transition-state theory on r2SCAN+rVV10 predicts that the reaction C2H3O2* → C2H3O* + O* at a full inhibitor layer of acetic acid (bound by AcOH → C2H3O2* + ½ H2; 7.6 per nm²) on bare Ru(0001) (1.57 nm² cell) (remark: this method missed its lab check on layers' densities and losses; faster ways of decomposing weren't searched; other bonds change too; the product can fall back, so it assumes a further step that takes 1 s; the products may lie far above their lowest places) has a log10 of the net rate per site in s⁻¹, ignoring competing reactions (150 °C) of -24.7, a log10 of the net rate per site in s⁻¹, ignoring competing reactions (250 °C) of -20.0, a log10 of the net rate per site in s⁻¹, ignoring competing reactions (350 °C) of -16.8 and a log10 of the net rate per site in s⁻¹, ignoring competing reactions (450 °C) of -14.4.
r2SCAN ΔSCF on HSE06 geometries predicts that a Si atom (bonded to 1 O at 1.65 Å, 1 N at 1.79 Å and 2 C at 1.80 to 1.92 Å; 1.8 Å from the defect's centre; 0.7 Å into the 4H-SiC from the interface) at a C dangling bond (backed by three Si) (charge -1; 0.7 Å into the 4H-SiC from the interface) in a stack of nitrided SiO₂/4H-SiC(112̄0) (remark: atoms' shifts narrowly missed their lab check; one small model of the interface; the frozen core made Si's shifts 12% too large in test molecules) has a core-level Si 2p binding-energy shift (relative to the mean line inside the 4H-SiC without the defect) of -0.05 eV.
PBE0-D3(BJ)//ωB97X-D3(BJ) gives gaseous LiI (name: lithium iodide) (remark: not checked against measurements) a vertical ionization energy of 8.44 eV, an adiabatic ionization energy of 8.24 eV, a vertical electron affinity of 0.77 eV, an adiabatic electron affinity of 0.84 eV and an anion vertical detachment energy of 0.86 eV.
transition-state theory on HSE06-D3(BJ)//r2SCAN+rVV10 predicts that MoCl5 adsorbed on a full inhibitor layer of pivalic acid (bound by tBuCOOH + OH* → C5H9O2* + H2O; 2.8 per nm²) on a-SiO₂ (4.1 OH/nm²) (supercell area 1.45 nm², p_gas = 10 Pa) (remark: not checked against measurements; one patch of a glass that a learned potential made; the slab has a lower form; with estimated vibrations) has a log10 of the equilibrium fractional coverage by the intact molecule, ignoring reactions (400 °C) of -6.7.
r2SCAN-D4//PBE0-D3(BJ) predicts that the gas-phase reaction Rh(cod)Cp → RhCp + cod (cod: 1,5-cyclooctadiene) (remark: not checked against measurements) has a reaction enthalpy at 298 K of 381.9 kJ/mol.
RPBE//r2SCAN+rVV10 gives the etch step *GaCl2 + *N + HF(g) + HF(g) → *GaCl2-F + *N-H + HF(g) (HF splitting its H-F bond over GaCl2 and N, with a second HF as the proton's relay) on GaN(0001), with three Cl for every four top Ga atoms (lateral cell area of 1.05 nm²) (remark: not checked against measurements; a better way to the gas may need less; other bonds change too; the polar slab has an unscreened field; the product isn't quite the equation's) a desorption energy of the gaseous product of -0.38 eV.
r2SCAN+rVV10 predicts that the reaction Al(CO)2* + 3 F* → Al vacancy + AlF3(CO)2(g) at a top Al atom (originally bonded to 4 F and 2 O) on amorphous AlOF (in a rebuilt form of the surface, 1.39 nm² cell) (remark: not checked against measurements; a state may be metastable; one site of one small amorphous model) has a desorption energy of the etch product of 3.60 eV.
RPBE predicts that a dangling orbital on nitrogen back-bonded to one Al and two Ga atoms close to where Al₂O₃ meets the Al₀.₂₅Ga₀.₇₅N(0001) surface (1.1 Å into the Al0.25Ga0.75N from interface 2, the N face, (000-1), of Al0.25Ga0.75N against Al2O3, total charge 0, reaction: N• + H2 → N-H + H) (remark: one path at one site in one model; the start was held apart, and is no minimum; not checked against measurements) has a reaction energy (final less initial state) of -0.61 eV.
ωB97M-V//ωB97X-D3(BJ) predicts that gaseous GaH2Cl (name: chlorodihydridogallium) has a Ga 4p share of the extra electron's orbital in the relaxed anion of 59 %, a Ga 4s share of the extra electron's orbital in the relaxed anion of 17 %, a H 1s share of the extra electron's orbital in the relaxed anion of 11 %, a Cl 3p share of the extra electron's orbital in the relaxed anion of 7 %, a share of the extra electron's orbital in the relaxed anion that lies outside the free atoms' occupied shells of 6 % and a root-mean-square radius of the extra electron's orbital in the relaxed anion of 2.0 Å.
harmonic transition-state theory on optB88-vdW//rev-vdW-DF2 gives dissociation of adsorbed SiH₃Cl into SiH₂Cl* and H* on Si-terminated NiSi₂(111) (remark: the same calculation in rev-vdW-DF2 missed its lab check on barriers) a log10 of the forward rate constant in s⁻¹ (200 °C) of 6.3, a log10 of the forward rate constant in s⁻¹ (300 °C) of 7.2, a log10 of the forward rate constant in s⁻¹ (400 °C) of 7.9, a log10 of the backward rate constant in s⁻¹ (300 °C, per site at unit coverages) of 1.7 and a log10 of the reaction probability per collision from the gas (300 °C) of -4.9.
ωB97X-D3(BJ) gives the reactant complex of the gas-phase ligand exchange Ti(CH3)Cl3 + BH3 → TiH(CH3)Cl2 + BH2Cl (singlet) a C-B Mayer bond order (additional bond between the two reactants) of 0.94 and a total Hirshfeld charge on the first reactant's atoms of 0.10 e.
r2SCAN-D4//ωB97X-D3(BJ) predicts that the gas-phase ion-pair formation e⁻ + Hf(NMe2)2(NEtMe) → Hf(NMe2)(NEtMe)⁺ (rearranged) + NMe2⁻ + e⁻ (remark: not checked against measurements) has a thermochemical threshold energy at 0 K of 8.72 eV.
harmonic transition-state theory on r2SCAN+rVV10//rev-vdW-DF2 gives dissociation of adsorbed SiBr₃I into SiBr₃* and I* on Si-terminated TaSi₂(101̄2) (remark: the same calculation in rev-vdW-DF2 missed its lab check on barriers) a log10 of the forward rate constant in s⁻¹ (200 °C) of 10.0, a log10 of the forward rate constant in s⁻¹ (300 °C) of 10.4, a log10 of the forward rate constant in s⁻¹ (400 °C) of 10.7 and a log10 of the reaction probability per collision from the gas (300 °C) of -2.3.
harmonic transition-state theory on rev-vdW-DF2 predicts that the reaction Ti(N(CH3)2)(Cp)* → Ti(N(CH3)2)* + (Cp)* on Si-terminated TiSi(210) (axes b < c < a) (remark: this method missed its lab check on barriers) has a log10 of the forward rate constant in s⁻¹ (200 °C) of -9.1, a log10 of the forward rate constant in s⁻¹ (300 °C) of -5.1, a log10 of the forward rate constant in s⁻¹ (400 °C) of -2.4 and a log10 of the backward rate constant in s⁻¹ (300 °C, per site at unit coverages) of 6.2.
rev-vdW-DF2 with HSE06 band edges gives Moᵢ in hexagonal cadmium(II) selenide (chemical potentials referenced to the elemental phases) (remark: a lower state may be missing; an unsure finite-size correction; not checked against measurements) a formation energy with Fermi level in mid gap of 3.03 eV and a most stable charge with Fermi level in mid gap of 3 e.
r2SCAN+rVV10 predicts that the etch step (*NH)2(*O)SiF + HF(g) + H2O(g) → (*NH)(*O)SiF2 + *NH2 + H2O(g) (HF breaking the Si-N back bond, with H2O as the proton's relay) on Si₂N₂O (amorphous, surface groups per nm²: 1.7 NH₂, 3.4 OH, 3.4 NH) (Si site with initial bond lengths Si–F 1.59 Å, Si–O 1.64 Å, Si–N 1.69 and 1.71 Å, 1.71 Å bond cleaved, 1.18 nm² cell) (remark: its edge-sharing tetrahedra may be unusually reactive; one patch of a glass that a learned potential made; one site of one small amorphous model; the surface is metastable, as it has a lower form) has a calculated gap of the thin slab with its surface states (after the step, with any gaseous product gone) of 4.40 eV.
r2SCAN+rVV10 gives a free-standing (101) film of 8 cation layers cut from polar orthorhombic (Pca21) ZrO2 (polar axis c, at +1.5% biaxial strain, bare) (remark: not checked against measurements; it may have no barrier to the lower form; only metastable) a vacuum level at the polarization's positive face minus that at its negative face of -1.26 eV.
HSE06 on r2SCAN geometries predicts that an O atom (bonded to 2 In and 1 Zn; 3.17 Å from the defect) at interstitial H (charge -1; as H on metal; nearest metals In at 1.8 Å, In at 2.1 Å, Ga at 2.9 Å, In at 3.6 Å and In at 3.7 Å) in amorphous In-Ga-Zn oxide (In:Ga:Zn = 10:1:1) (remark: such values missed their lab check; a learned potential made the glass; usually not the lowest form at this charge) has a quadrupole coupling C_Q of ¹⁷O of 4.62 MHz.
r²SCAN gives an O atom (bonded to 2 Ga and 1 Zn; 2.68 Å from the defect) at an O vacancy (charge +2; the missing O was bonded to 2 Ga and 1 Zn; nearest metals Ga at 1.6 Å, Zn at 1.9 Å, Zn at 2.5 Å, Ga at 2.8 Å and Zn at 3.1 Å) in glassy InGaZnO₄ (remark: not checked against measurements; a learned potential made the glass; includes a lasting rearrangement of the glass; without the cell's charged background, about 0.2 eV higher per unit of positive charge; with the core hole its sign may differ) an initial-state O 1s binding-energy shift (relative to its element's mean in the defect-free film) of 0.11 eV and an initial-state O 1s binding-energy shift (relative to the same atom without the defect) of 0.25 eV.
r2SCAN+rVV10//rev-vdW-DF2 gives the reaction Al(Me-amd)* → Al* + Me-amd* on Rh(111) (Me-amd: N,N'-dimethylacetamidinate) (remark: this method puts whole depositions too far uphill; the slab's lower magnetic state isn't used) a reaction energy (each species adsorbed separately) of 0.47 eV.
r2SCAN+rVV10 gives B-doped rocksalt Al₀.₆₇Sc₀.₃₃N with 12.5% of the cation sites substituted (fully relaxed, single Al₂₆Sc₁₆B₆N₄₈ SQS) a volume per cation site of 18.91 Å³.
LAK on r2SCAN geometries gives a Zn atom (bonded to 5 O; 3.73 Å from the defect) at an O vacancy (charge +2; the missing O was bonded to 3 In and 1 Zn; nearest metals Zn at 2.1 Å, In at 2.4 Å, In at 2.6 Å, In at 2.7 Å and Zn at 2.8 Å) in amorphous indium zinc oxide with an atomic In:Zn ratio of 1:1 (remark: such values missed their lab check; a learned potential made the glass) a quadrupole coupling C_Q of ⁶⁷Zn of 20.8 MHz.
r2SCAN+rVV10 predicts that layered hexagonal (held flat) Al0.75Sc0.25N with Ga on 8.33% of the cation sites (clamped to the wurtzite phase's (0001) plane at +3% biaxial strain, one quasi-random Al32Sc12Ga4N48 cell) (remark: not checked against measurements) has a lattice constant a of 3.320 Å and a lattice constant c of 4.373 Å.
scalar-relativistic Hartree-Fock gives an isolated neutral C–In atom pair (lowest-energy state found, separate α and β spatial orbitals) (remark: unlike r2SCAN's) a net number of unpaired spins (1.6 Å apart) of 3.